Calculated properties

Crystal; Space group; System; Functional; Remark; Isotropic ⁷³Ge hyperfine constant [MHz]; ⁷³Ge axial hyperfine parameter b (defined by A∥ = a + 2b) [MHz]
germanium; -; substitutional Au dopant (Au_Ge), at the measured lattice, charge -2, spin 1/2, about Cs symmetry, nucleus: Ge with 4 Ge at 2.45 to 2.46 Å, 4.05 Å from the atom with the most spin, mean of 2 alike; r2SCAN on HSE06 geometries; "sensitive to the k-mesh; the isotropic part lacks core polarization"; -12.1; -1.93
rutile GeO2; P42/mnm; Hg on Ge's site, charge -1, spin 1/2, about D2h symmetry, nucleus: Ge with 6 O at 1.86 to 1.91 Å, 5.77 Å from the atom with the most spin, mean of 2 alike; HSE06; the isotropic part lacks core polarization; 0.84; -0.03